Computed values

* CuHg2BSe4 (I-42m): HSE06 calculated band gap 0.8 eV
* NiTi2O5 (Cmcm): r2SCAN+U free path beyond which half of the heat is carried at 300 K by the Boltzmann equation in r2SCAN+U 56.8 nm, share of the heat-carrying phonons' scattering that is by four-phonon collisions at 300 K by the Boltzmann equation in r2SCAN+U 7.2 %
* Ba4Ag3Mn2O4S4 (No. 72): r2SCAN formation energy -1.8 eV/atom
* LaMgSi2 (I41/amd): r2SCAN+rVV10 density 4.24 g/cm³, energy above competing phases -33 meV/atom, cohesive energy 4.56 eV/atom, states at Fermi level 0.22 per eV per atom
* MnCoB2 (No. 26): r2SCAN density 7.01 g/cm³, energy above competing phases 63 meV/atom, cohesive energy 5.40 eV/atom, states at Fermi level 0.39 per eV per atom
* K10Co4O9 (No. 1): r2SCAN+U magnetic moment 0.0 μB/atom
* ZnCr2Te4 (Fd-3m): r2SCAN bulk modulus 57 GPa
* InNbS2 (No. 187): r2SCAN+rVV10 volume 20 Å³/atom
* TlSn2Se3 (P-3m1), (10-12) surface: r2SCAN+rVV10 work function 4.2 eV
* Lu2CoGe6 (No. 38): the Boltzmann equation for a metal (on r2SCAN's electron-phonon coupling, with PBEsol's spin-orbit correction) mean free path of electrons at 300 K in r2SCAN, with any correction for spin-orbit coupling 4.2 nm, phonon-limited resistivity at 300 K 49.42 μΩ cm, resistivity at 300 K of a square wire 8 nm wide in r2SCAN, with any correction for spin-orbit coupling 47.4 μΩ cm, Drude lifetime of the electrons at 300 K in r2SCAN, with any correction for spin-orbit coupling 6.3 fs, ratio of the highest to the lowest resistivity by direction in r2SCAN, with any correction for spin-orbit coupling 4.08, phonon-limited resistivity at 300 K along the best direction in r2SCAN, with any correction for spin-orbit coupling 35.72 μΩ cm
* Fe5Al6 (No. 139): r2SCAN density 5.42 g/cm³, energy above competing phases 53 meV/atom, cohesive energy 4.28 eV/atom, states at Fermi level 0.36 per eV per atom
* DyAlO3 (No. 62): PBE0, of the electrons alone, at long wavelengths birefringence 0.028, refractive index 1.929
* Ca2PtAg (P21/m): r2SCAN bulk modulus 53 GPa
* Ba2Cu2O3 (No. 12): r2SCAN bulk modulus 52 GPa
* Y2MgTe4 (Fd-3m): r2SCAN electron-phonon coupling λ with 0.1 holes per atom in r2SCAN 0.31, logarithmic mean energy of the phonons that couple with 0.1 holes per atom in r2SCAN 6.3 meV, superconducting temperature by anisotropic theory with 0.1 holes per atom in r2SCAN 0.0 K, superconducting temperature with 0.1 holes per atom in r2SCAN 0.0 K
* ilmenite-type NaNbO3 (R-3): r2SCAN lattice thermal conductivity in its best direction at 300 K by the Boltzmann equation in r2SCAN 6.12 W/(m K)
* Ni4SnGeO8 (No. 71), temperature: 300, mass of: Sn, mass: 47.9: Boltzmann equation in r2SCAN+U, with Sn's mass set to 47.9 (remark: without scattering by spins) mean lattice thermal conductivity at 300 K by the Boltzmann equation in r2SCAN+U, with one element's mass changed 10.30 W/(m K), lattice thermal conductivity in its best direction at 300 K by the Boltzmann equation in r2SCAN+U, with one element's mass changed 14.48 W/(m K), lattice thermal conductivity in its worst direction at 300 K by the Boltzmann equation in r2SCAN+U, with one element's mass changed 8.12 W/(m K), ratio of the best direction's lattice thermal conductivity to the worst's at 300 K by the Boltzmann equation in r2SCAN+U, with one element's mass changed 1.78, mean lattice thermal conductivity with one isotope of each element at 300 K by the Boltzmann equation in r2SCAN+U, with one element's mass changed 10.49 W/(m K), lattice thermal conductivity along a at 300 K by the Boltzmann equation in r2SCAN+U, with one element's mass changed 14.48 W/(m K)
* Co3Ni5 (P2/m): r2SCAN magnetic moment 1.1 μB/atom
* SrBiO2Cl (No. 63), (010) slab: r2SCAN+rVV10 ionization potential 6.1 eV
* HfPdCu (No. 107): r2SCAN, from the Fermi surface mean plasma frequency 4.46 eV
* τ-MnAl (No. 123): r2SCAN density 4.90 g/cm³, energy above competing phases -66 meV/atom, cohesive energy 3.73 eV/atom, states at Fermi level 0.36 per eV per atom [experiment: MnAl (τ (L1_0), P4/mmm): density 5.2 g/cm³]
* ZrTa2B4 (No. 71): r2SCAN magnetic moment 0.0 μB/atom
* MoPd7 (No. 123): r2SCAN (remark: the magnetic order is undecided) largest atomic moment 0.33 μB, magnetisation 0.00 T, size of the spin polarisation at Fermi level 0.00 %, lead of parallel spins over the best other order -1.1 meV per magnetic atom
* LaGaBiSb (No. 20): r2SCAN ratio of the second-greatest to the greatest of the three principal plasma energies 1, share of sunlight that a flat surface absorbs 46 %, transmittance of daylight through a film 10 nm thick 24 %, plasmonic quality −ε1/ε2 at 633 nm 0.00, reflectance at 633 nm 48 %, contrast of the reflectance between polarisations at 633 nm 1 points